Simulation summary

| compound | symmetry | case | theory | remark | result |
|---|---|---|---|---|---|
| MoCo₃Ni₄ | I4/mmm | - | r²SCAN | - | density of states within about 0.4 eV of the Fermi level 0.853 states/eV per atom; spin polarisation near the Fermi level -39.13 %; largest spin moment on one atom 2.032 μB |
| Nb₃S | Pm3̄n | - | OFR2 | - | density of states within about 0.4 eV of the Fermi level 0.544 states/eV per atom |
| NaTmS₂ | R3̄m | - | GGA-PBEsol | - | density of states within about 0.4 eV of the Fermi level 1.736 states/eV per atom; spin polarisation near the Fermi level -88.50 %; largest spin moment on one atom 1.649 μB |
| 1T-tantalum disulphide | - | - | MN15-L | - | density of states within about 0.4 eV of the Fermi level 0.450 states/eV per atom |
| Sc₃BiSbTe | P2/m | 1:1 superlattice | LDA | - | density of states within about 0.4 eV of the Fermi level 0.470 states/eV per atom |
| LaCeCu₂Si₂ | P6̄m2 | 2:2 superlattice | AM05+SOC | - | density of states within about 0.4 eV of the Fermi level 1.706 states/eV per atom; largest spin moment on one atom 0.405 μB; largest orbital moment on one atom, in size 0.280 μB |
| CrMnAsP | P21 | 2 + 2 superlattice | GGA-PBEsol | - | density of states within about 0.4 eV of the Fermi level 0.773 states/eV per atom; spin polarisation near the Fermi level 10.88 %; largest spin moment on one atom 1.879 μB |
| TiNbBi | P4/nmm | - | r²SCAN | doubtful: the average over energy may be far from the value at the Fermi level itself, and can even change the other way | density of states within about 0.4 eV of the Fermi level 0.625 states/eV per atom |
| Mo₂Ag₂CuAl₃ | P4mm | - | r²SCAN | doubtful: the average over energy may be far from the value at the Fermi level itself, and can even change the other way | density of states within about 0.4 eV of the Fermi level 0.556 states/eV per atom |
| CsKAgF5 | Pmmm | 1 + 1 superlattice | LDA | - | density of states within about 0.4 eV of the Fermi level 0.433 states/eV per atom |
| U₂AsPS₂ | P4/nmm | 1:1 superlattice | PBEsol+SOC | doubtful | density of states within about 0.4 eV of the Fermi level 1.385 states/eV per atom; largest spin moment on one atom 1.419 μB; largest orbital moment on one atom, in size 1.762 μB |
| Hf₄Ni | I4/mmm | - | r²SCAN | - | density of states within about 0.4 eV of the Fermi level 0.959 states/eV per atom |